Simulation summary

| compound | case | method | remark | number of contacts from film O to electrode Nb, normalized by interface area [per nm²] | shortest distance from a film oxygen atom to an electrode niobium atom [Å] | average length of interfacial contacts between O atoms of the film and Nb atoms of the electrode [Å] | number of contacts from film Zr to electrode Nb, normalized by interface area [per nm²] | shortest distance from a film zirconium atom to an electrode niobium atom [Å] | average length of interfacial contacts between Zr atoms of the film and Nb atoms of the electrode [Å] |
|---|---|---|---|---|---|---|---|---|---|
| (001)-oriented polar orthorhombic Hf$_{0.5}$Zr$_{0.5}$O$_2$ (space group Pca2_1) between short-circuited (110)-oriented tungsten electrodes | 8 cation planes thick, ordered alloy, bcc W strained to fit the film, abrupt single-domain model, polarization counted from cubic fluorite, with Nb in place of the metal of the electrode's first plane at its top interface, polarized away from the top interface, at the interface that the polarization points away from | r2SCAN+rVV10 | not checked against measurements | 22.7 | 2.11 | 2.23 | 15.1 | 2.96 | 3.60 |